Calculations on the B_C–Ga_Si complex in 4H-carborundum (4H polytype, charge -1, spin 1/2, on the hexagonal site of Si and the quasi-cubic site of C, about Cs symmetry, nucleus: Si with 3 C at 1.89 to 1.90 Å and 1 B at 1.91 Å, 1.91 Å from the atom with the most spin) with PBEsol on HSE06 geometries (remark: the isotropic part lacks core polarization) yield an isotropic ²⁹Si hyperfine coupling a of 15.3 MHz and an axial ²⁹Si hyperfine coupling b (A∥ = a + 2b) of 0.28 MHz. With r2SCAN on HSE06 geometries, we obtain for Sn on Ge's site next to a vacancy of Si in zinc-blende SiGe [F-43m] (an ordered alloy, charge +1, spin 1/2, about Cs symmetry, nucleus: Si with 3 Ge at 2.39 to 2.44 Å and 1 Sn at 2.71 Å, 4.37 Å from the atom with the most spin, mean of 2 alike) (remark: sensitive to the k-mesh; rough, as it's sensitive to the k-mesh; the isotropic part lacks core polarization) an isotropic ²⁹Si hyperfine coupling a of -9.11 MHz and an axial ²⁹Si hyperfine coupling b (A∥ = a + 2b) of -1.93 MHz.